Task: estimate the transition-state theory on rev-vdW-DF2//r²SCAN+rVV10 result for the reaction Hf(NEtMe)4 → C12H31HfN4* + H* (by C-H scission; Hf(NEtMe)4 = tetrakis(ethylmethylamido)hafnium) at a full inhibitor layer of butylphosphonic acid (bound by BuPO3H2 → PC4H10O3* + ½ H2; 5.4 per nm²) on clean (110) facet of W (1.48 nm² cell, gas at 10 Pa) (remark: not checked against measurements; from a constrained structure, not a true saddle; with estimated vibrations).
Answer: decadic logarithm of the rate coefficient in s⁻¹ for reaction out of the adsorbed state at 250 °C -67.2

Task: estimate the rev-vdW-DF2//r²SCAN+rVV10 result for the reaction ZnEt2 → ZnEt* + Et* (dissociative adsorption) on bare β-Si3N4(0001) (1.50 nm² cell) (remark: not checked against measurements).
Answer: ΔE from reactants at infinite separation to product -3.82 eV and reaction energy (from the separated reactants to the product, at the best site found) -3.89 eV

Task: estimate the B2GP-PLYP-D3(BJ)//ωB97X-D3(BJ) result for the gas-phase dissociative ionization e⁻ + GeF → Ge⁺ + F + 2 e⁻ (remark: not checked against measurements).
Answer: thermochemical onset at 0 K 12.98 eV

Q: What does r²SCAN+rVV10//rev-vdW-DF2 give for AlH2(CH3O) adsorbed on Al-terminated Al3Ta(110) (remark: the same calculation in rev-vdW-DF2 missed its lab check)?
A: The E_ads (negative if bound) is -2.78 eV and the formation energy relative to Al(s), CH₄(g), H₂O(g) and H₂(g) is -1.29 eV.

Q: What does LAK on r²SCAN geometries give for an In atom (with a share of the trapped electrons; neighbours O at 2.12, 2.16, 2.18, 2.25 and 2.48 Å; nearest metal In at 2.74 Å; 5.03 Å from the defect) at interstitial H (charge -1; as a hydroxyl; nearest metals In at 2.6 Å, Zn at 2.6 Å, In at 2.7 Å, In at 2.8 Å and Zn at 2.9 Å) in amorphous In-Ga-Zn oxide (In:Ga:Zn = 10:1:1) (remark: such values missed their lab check, which had only other elements; a learned potential made the glass; it may ionize in a larger cell; metals trap two of the electrons, and in HSE06 such forms are almost never as stable as charge +1)?
A: The ¹¹⁵In quadrupolar coupling constant C_Q is -193 MHz and the electric-field-gradient (EFG) asymmetry η is 0.71.

Task: estimate the PBE0-D3(BJ) result for the gas-phase reaction AlMe2Cl + H2O → AlMeCl(OH) + CH4.
Answer: magnitude of the imaginary vibrational frequency at the first-order saddle point 1257 1/cm, dTS(O-H), breaking bond 1.200 Å, dTS(Al-C), breaking bond 2.109 Å, r‡(C···H), forming 1.472 Å and r‡(Al···O), forming 1.859 Å

Task: estimate the r²SCAN+rVV10 result for a neutral In atom on Ga's site in clean GaN(0001)-2×2 with Ga adatoms, strained by −3.0% in its plane (0.99 nm² cell).
Answer: Bader charge of the In atom (in an adatom's place) 0.08 e, Bader charge of the In atom (in the top atomic layer (a site that bears an adatom)) 0.88 e, Bader charge of the In atom (in the top atomic layer (a threefold site)) 1.28 e, Bader charge of the In atom (in the third atomic layer) 1.57 e and Bader charge of the In atom (in the fifth atomic layer) 1.58 e

Q: What does ωB97X-D3(BJ) give for gaseous Ge(SiH3)4 (name: tetrakis(silyl)germane)?
A: The zero-point energy is 2.765 eV.

Q: What does r²SCAN+rVV10 give for polar orthorhombic (Pca21) HfO₂ with Gd on 6.25% of the cation sites and Nb on 6.25% of the cation sites (stress-free, one quasi-random Hf28Gd2Nb2O64 cell) (remark: not checked against measurements)?
A: The a-axis lattice parameter is 5.245 Å, the lattice constant b is 5.037 Å and the cell parameter c is 5.061 Å.

Task: estimate the DD-r²SCAN result for a titanium substitutional on gallium in CuAu-I ordered In₀.₅Ga₀.₅As [P4̄m2, no. 115] (an ordered alloy, in its lowest form at each charge) (remark: not checked against measurements).
Answer: P_min (q = +1, EF at VBM), lowest principal value of the elastic dipole tensor Pij (P > 0 for expansion) -0.7 eV, elastic dipole P_mid (intermediate eigenvalue, positive for outward expansion of the crystal), charge +1, EF = VBM 3.3 eV and largest principal elastic dipole component, q = +1, Fermi level referenced to and set at the VBM (positive sign for lattice dilation) 3.3 eV

Q: What does r²SCAN+rVV10//rev-vdW-DF2 give for MoCl₄ on Mo(110) (remark: the same calculation in rev-vdW-DF2 missed its lab check on binding energies; some starts fell apart, so it may be short-lived)?
A: The ΔG_ads (harmonic approximation, 200 °C, 10 Pa) is -4.47 eV, the ΔG_ads (harmonic approximation, 300 °C, 10 Pa) is -4.18 eV and the ΔG_ads (harmonic approximation, 400 °C, 10 Pa) is -3.90 eV.

Task: estimate the r2SCAN meta-GGA result for a Zn atom (neighbours O at 2.00, 2.01, 2.08, 2.21 and 2.35 Å; H at 1.81 Å; nearest metal Zn at 3.01 Å; 1.81 Å from the defect) at interstitial H (charge 0; as H on metal; nearest metals Zn at 1.8 Å, Zn at 1.8 Å, Zn at 1.9 Å, Zn at 2.8 Å and In at 3.2 Å) in amorphous In-Zn-O with In:Zn = 1:2 (remark: a learned potential made the glass; the isotropic part lacks core polarization; this form is never the stable one in HSE06).
Answer: isotropic ⁶⁷Zn hyperfine coupling constant -18.4 MHz, principal value of A(⁶⁷Zn) with the smallest magnitude -6.4 MHz, ⁶⁷Zn hyperfine coupling Ayy (intermediate-magnitude principal value) -19.0 MHz and principal ⁶⁷Zn hyperfine coupling constant of largest magnitude -29.8 MHz

Q: What does scalar-relativistic LDA give for the krypton–silver neutral-atom pair in isolation (lowest electronic state found, spin-unrestricted) (remark: unlike r2SCAN's)?
A: The net unpaired electron count at an internuclear distance of 0.4 Å is 3 and the net unpaired electron count at an internuclear distance of 0.5 Å is 1.

Task: estimate the harmonic transition-state theory on r²SCAN+rVV10//rev-vdW-DF2 result for the splitting of SiCl₃N(CH₃)₂* into N(CH₃)₂* and SiCl₃* on the C54-TiSi₂(111) surface with silicon as the outermost layer (remark: the same calculation in rev-vdW-DF2 missed its lab check on barriers; only an estimate, as no saddle converged).
Answer: log10 k_fwd (s⁻¹) at 200 °C -2.9, log10 k_fwd (s⁻¹) at 300 °C -0.3, log10 k_fwd (s⁻¹) at 400 °C 1.5, log10(k_rev/s⁻¹) at 300 °C, per site at unit coverages -3.9 and log10 of the reactive sticking probability at 300 °C -12.5

Q: What does B2GP-PLYP-D3(BJ)//ωB97X-D3(BJ) give for gaseous AlS⁺ (triplet, cation of: aluminium monosulfide) (remark: the singlet is spin-contaminated, so the true gap is probably about twice this)?
A: The singlet–triplet splitting ΔEST (singlet minus triplet, no ZPE) is 0.13 eV.

Task: estimate the BEEF-vdW on rescaled rev-vdW-DF2 geometries result for Ta in place of one Si atom 2.7 Å below the Si-terminated hexagonal MoSi2(10-11) surface (remark: the same calculation in rev-vdW-DF2 missed its lab check on pure metals).
Answer: ΔE_sub (Ta from Ta(s), Si to Si(s)) 1.29 eV and E_segr from a like site at 4.5 Å depth to this site (negative if exothermic) -0.45 eV